First-principles data

[the bands' velocities (r²SCAN, with PBEsol's spin-orbit correction)] Zn₂Pt₃Ba [P6/mmm], spin-orbit: if heavy: ħω_p (r2SCAN, incl. any SOC correction) = 4.85 eV
[BSE on r²SCAN] RuONCl₃ [Cmcm]: O K-edge linear dichroism = 10.24 Mb, BSE core-exciton binding energy of the first O K-edge peak = 3.2 eV
[r²SCAN+rVV10] Na3SnBi2 [Fmm2]: volume per atom = 27 A^3/atom
[DFT (r2SCAN)] NbTa₃ZrN₆ [P6₃22]: bulk modulus = 288 GPa
[DFT (r2SCAN)] ScMo2B4P [P-6m2], spin-orbit: if heavy: r2SCAN logarithmically averaged phonon energy ħω_log, with the spin-orbit coupling correction if any = 29.0 meV, clean-limit London penetration depth (r2SCAN, with any spin-orbit correction) = 51 nm, intrinsic coherence length ξ0 (r²SCAN, SOC-corrected where applicable) = 56 nm, spread of the SC gap Δ(k) over the FS (r2SCAN, incl. any SOC correction) = 53 %, r2SCAN λ⟨ω²⟩ with spin-orbit correction where applied = 1165 meV²
[DFT (r2SCAN)] bixbyite lutetium(III) oxide: phononic thermal conductivity κph parallel to the crystallographic a axis at 300 K from the BTE at the r2SCAN level = 13.77 W m⁻¹ K⁻¹, κph(300 K) parallel to b from the Peierls–Boltzmann equation at the r²SCAN level = 13.77 W m⁻¹ K⁻¹, κL along c at 300 K (r2SCAN-BTE) = 13.77 W m⁻¹ K⁻¹, phonon mean free path at 50% cumulative lattice thermal conductivity at 300 K (BTE, r2SCAN) = 159.2 nm, r2SCAN-BTE orientationally averaged lattice thermal conductivity at 300 K in the isotopically pure limit = 13.82 W m⁻¹ K⁻¹, τ_4ph⁻¹/τ_tot⁻¹ for heat-carrying modes (r2SCAN-BTE, T = 300 K) = 3.0 % [measured: thermal conductivity 12.5 W/(m K) (bixbyite, 303 K, undoped), thermal conductivity 12.6 W/(m K) (bixbyite)]
[DFT (r2SCAN)] SrCaCoN2 [C2/m]: crystal density = 4.17 g cm⁻³, signed distance to the hull of all other phases (positive above) = 42 meV per atom, E_coh = 4.35 eV/atom
[r²SCAN, Reuss's bound at 300 K] delafossite AlAuO₂ [R3̄m]: r2SCAN Reuss-averaged bulk modulus at 300 K = 183.1 GPa
[r²SCAN+rVV10] CoGeTe [P2₁/c], (010) surface, no spin: surface formation energy = 1.4 J/m²
[anisotropic Eliashberg theory in r²SCAN] Nb₅C₄N [R3m]: anisotropic Migdal–Eliashberg critical temperature Tc calculated with r²SCAN = 17.5 K
[DFT (r2SCAN)] GaMnFe₂ [Fm3̄m], (311) surface: surface formation energy = 1.6 J/m²
[r²SCANh] Ga₂Sr₂O₅ [Pbca]: static dielectric constant = 11
[r²SCAN+rVV10] SnPtSb₂ [Immm]: shear modulus = 39 GPa, modulus of elasticity = 103 GPa
[DFT (r2SCAN)] TmCaS₂ [Fd3̄m]: difference in %R between polarizations (λ = 555 nm) = 0 points
[r²SCAN+rVV10] In₂PdIr [P4/mmm]: ΔHf = -0.4 eV/atom
[DFT (r2SCAN)] Ir₃NiLa₂ [R3̄m], (0001) surface, no spin: WF = 2.6 eV
[DFT (PBEsol)] FeCr2Te4 [C2/m]: average phonon-limited current spin polarization = 0.00 %, maximum current spin polarization in any direction (electron–phonon scattering only) = 21 %, magnitude of the mean spin polarization P of the phonon-limited conductivity = 0.00 %, minimum eigenvalue of the electron-phonon resistivity tensor ρe-ph at 300 K = 68.59 micro-ohm cm
[DFT (r2SCAN)] 8H-silicon carbide, (101̄0) surface: surface formation energy = 3.0 J/m² [measured: SiC (phase not stated): mean surface energy 2.8 J/m² (ceramic)]
[r²SCAN+rVV10 with the gap of HSE06, with independent particles] half-Heusler HfCoBi [F-43m]: film extinction coefficient at 365 nm = 2.84, refractive index n of the film at 365 nm = 4.31
[DFT (r2SCAN)] Cr₂BiGdO₆ [Pmn2₁] (remark: the magnetic order is undecided): net magnetization = 0.0 μ_B/atom
[DFT (r2SCAN)] Ti₂MgN₃ [C2/m]: bulk modulus = 247 GPa
[hybrid DFT (HSE06)] LuPtH [P63/mmc]: calculated direct gap Eg^dir = 0.93 eV
[DFT (r2SCAN)] ZnAl3ZrN5 [P63mc]: bulk modulus = 202 GPa
[r²SCAN with independent particles and HSE06's gap, at long wavelengths] LaBiTc2O10 [P1]: static birefringence Δn (IPA) = 0.045, zero-frequency IPA refractive index n(0) = 2.20
[DFT (r2SCAN)] BeCu₂GeS₄ [I4̄2m]: maximum directional lattice thermal conductivity at 300 K from the Boltzmann transport equation with r2SCAN = 9.48 W m⁻¹ K⁻¹
[DFT (r2SCAN)] VRaO₃ [P6₃/mmc]: shear modulus = 71 GPa, modulus of elasticity = 181 GPa
[r²SCAN, from the Fermi surface] NdMgSb2 [Pbcm]: mean free-carrier plasma frequency ωpl = 3.27 eV
[DFT (r2SCAN)] InKSb₄ [Pnma], temperature: 300: maximum directional lattice thermal conductivity at 300 K from the Boltzmann transport equation with r2SCAN = 2.44 W m⁻¹ K⁻¹, r2SCAN-BTE orientationally averaged lattice thermal conductivity at 300 K in the isotopically pure limit = 1.18 W m⁻¹ K⁻¹, τ_4ph⁻¹/τ_tot⁻¹ for heat-carrying modes (r2SCAN-BTE, T = 300 K) = 12.4 %, phonon mean free path at 50% cumulative lattice thermal conductivity at 300 K (BTE, r2SCAN) = 14.8 nm, phononic thermal conductivity κph parallel to the crystallographic a axis at 300 K from the BTE at the r2SCAN level = 0.55 W m⁻¹ K⁻¹, κph(300 K) parallel to b from the Peierls–Boltzmann equation at the r²SCAN level = 2.44 W m⁻¹ K⁻¹
[r²SCAN+rVV10] ZrTeSe₂ [Pnma]: ΔHf = -1.1 eV/atom
[r²SCAN with the gap of HSE06, with independent particles] Sr5La19Bi3S29 [P1], gap: HSE06, wavelength: 248, period: 100, width: 30, height: 150: refractive index n of the film at 248 nm = 2.76, film extinction coefficient at 248 nm = 1.68
[DFT (r2SCAN)] Hg₇Dy [I4/mmm] (remark: 4f moments left out): net magnetization = 0.0 μ_B/atom
[DFT (r2SCAN)] Sn₄In₄Ca [I4/mmm], (210) surface: WF = 3.9 eV